Calculations on an added sulfur atom in amorphous WSi2 (mean over cells, without zero-point energy) with PBEsol on rescaled r2SCAN geometries (remark: not checked against measurements; for H in metallic glasses such barriers are mostly above the measured ones; a learned potential made the glass) yield an Ea per atom for permeation from triplet S2(g) of 2.15 eV.
Calculations on an added S atom (bonded to 3 O at 1.48 to 1.61 Å; 1.1 Å into the amorphous In3GaZn2O8 from the interface) at an O vacancy with added S (charge +6; 1.1 Å into the amorphous In3GaZn2O8 from the interface) in a stack of a-Al2O3 on a-In3GaZn2O8 with HSE06 ΔSCF (remark: atoms' shifts narrowly missed their lab check; one small model of the interface; includes a wider rearrangement of the stack; an unsure alignment; atoms move off their sites; the passivant doesn't stay bonded at the defect) yield a S 2p3/2 core-electron binding energy (CEBE) relative to Ev of amorphous In3GaZn2O8, after one-point calibration to experiment of 167.77 eV.